1. Mg₂SnSiN₄ (space group I-42m): r2SCAN, from the elastic constants polycrystalline longitudinal sound velocity 8.04 km s⁻¹, vt (polycrystal) 4.48 km s⁻¹, θD from the elastic constants Cij 638 K
2. MgZn3O4 (space group Cm): r2SCAN, from the elastic constants polycrystalline longitudinal sound velocity 6.35 km s⁻¹, vt (polycrystal) 2.97 km s⁻¹, θD from the elastic constants Cij 437 K
3. MoTeSe (space group P-3m1): r2SCAN+D4, from the elastic constants polycrystalline longitudinal sound velocity 3.37 km s⁻¹, vt (polycrystal) 2.04 km s⁻¹, θD from the elastic constants Cij 215 K
4. CrSbO₄ (space group Cmmm): r2SCAN+U, from the elastic constants polycrystalline longitudinal sound velocity 7.91 km s⁻¹, vt (polycrystal) 4.42 km s⁻¹, θD from the elastic constants Cij 649 K
5. CuSbS₂ (space group Pnma): r2SCAN+D3, from the elastic constants polycrystalline longitudinal sound velocity 4.38 km s⁻¹, vt (polycrystal) 2.48 km s⁻¹, θD from the elastic constants Cij 299 K [measured: longitudinal speed of sound = 3.13 km/s (single crystal, ultrasound)]
6. Y₂O₂(O₂) (space group C2/m): r2SCAN, from the elastic constants polycrystalline longitudinal sound velocity 6.41 km s⁻¹, vt (polycrystal) 3.05 km s⁻¹, θD from the elastic constants Cij 433 K
7. B1 SrO: r2SCAN, from the elastic constants polycrystalline longitudinal sound velocity 5.89 km s⁻¹, vt (polycrystal) 3.46 km s⁻¹, θD from the elastic constants Cij 442 K [measured: longitudinal speed of sound = 5.674 km/s (300 K, Hill average of single-crystal elastic constants), transverse speed of sound = 3.49 km/s (240 K, Hill average of single-crystal elastic constants), Debye temperature = 446 K (rock salt, calorimetric, from very high temperature heat capacity)]
8. BaY₂O₄ (space group Pnma): r2SCAN, from the elastic constants polycrystalline longitudinal sound velocity 6.02 km s⁻¹, vt (polycrystal) 3.32 km s⁻¹, θD from the elastic constants Cij 440 K
9. CuV₅O₁₂ (space group C2): r2SCAN+U, from the elastic constants polycrystalline longitudinal sound velocity 5.70 km s⁻¹, vt (polycrystal) 3.04 km s⁻¹, θD from the elastic constants Cij 425 K
10. MnFeAl (space group P6₃/mmc): r2SCAN, from the elastic constants polycrystalline longitudinal sound velocity 6.70 km s⁻¹, vt (polycrystal) 3.97 km s⁻¹, θD from the elastic constants Cij 547 K
11. wolframite InTaO4 (space group P2/c): r2SCAN, from the elastic constants polycrystalline longitudinal sound velocity 5.95 km s⁻¹, vt (polycrystal) 3.04 km s⁻¹, θD from the elastic constants Cij 440 K
12. Cu₂GaTe₃ (space group Cc): r2SCAN, from the elastic constants polycrystalline longitudinal sound velocity 3.72 km s⁻¹, vt (polycrystal) 1.82 km s⁻¹, θD from the elastic constants Cij 202 K